Calculated properties

Q: What does DFT (r2SCAN) give for the (110) cubic ordered Cd0.25Zn0.75S surface in P-43m, no. 215 (top layer S, then 2 Zn, from the bulk band edges)?
A: The electron affinity is 4.09 eV.

Task: estimate the DFT (r2SCAN) result for the Sc–Si antisite pair in hexagonal Sc5 Si3 in P63/mcm, no. 193 (charge: 0).
Answer: energy to exchange two nearby atoms 4.74 eV

Task: estimate the hybrid DFT (HSE06) result for the (001) surface of Mg4TiN4 in P-1 (ending in half a plane of Mg over N, from the bulk band edges).
Answer: ionization energy 4.66 eV

Task: estimate the r2SCAN with HSE06 band edges result for an interstitial hydrogen atom in aktashite (Cu6Hg3As4S12) (remark: further charges may be stable).
Answer: transition level above valence band (+1/-1) 0.71 eV and transition level below conduction band (+1/-1) 0.54 eV

Task: estimate the r2SCAN+U result for the (001) triclinic Ca1 Fe2 O14 P4 surface in P-1, no. 2 (top layer a half-occupied layer of CaFe, then O, from the bulk band edges).
Answer: electron affinity 4.22 eV

Q: What does r2SCAN with HSE06 band edges give for calcium substituting for gallium in wurtzite GaN (remark: further charges may be stable)?
A: The transition level above valence band (0/-1) is 0.74 eV and the transition level below conduction band (0/-1) is 2.46 eV.
In experiments on GaN (P63mc), the defect level above the valence band is 169 meV (for Ca, acceptor, ion-implanted, approximate) and the defect level above the valence band is 169 meV (for Ca, acceptor activation energy).

Q: What does hybrid DFT (HSE06) give for the (100) monoclinic O5 Sb1 V1 surface in C2/c, no. 15 (top layer O, then O and VSbO, from the bulk band edges)?
A: The electron affinity is 6.02 eV.

Q: What does r2SCAN+rVV10 give for IrSbS4 in C2/m?
A: The theoretical layer band gap is 1.56 eV, the theoretical layer least direct gap is 1.75 eV and the theoretical layer band gap with spin-orbit coupling is 1.58 eV.

Task: estimate the r2SCAN on a learned potential's paths result for oxygen vacancy diffusion in orthorhombic CaTiO3 (ion charge: -2, path: the easiest).
Answer: migration barrier 0.40 eV

Task: estimate the DFT (r2SCAN) result for the (110) C15 HfCr2 surface (top layer a half-occupied layer of Cr, then HfCr).
Answer: mean surface energy 2.24 J/m² and mean tensile surface stress averaged over directions 0.0 N/m

Task: estimate the DFT (r2SCAN) result for the (111) C15 LaPt2 surface in Fd-3m, no. 227 (top layer a half-occupied layer of Pt, then La).
Answer: surface energy 1.40 J/m²

Q: What does DFT (r2SCAN) give for a random alloy of GaN0.964As0.036 in P63mc?
A: The formation energy is -0.60 eV per atom.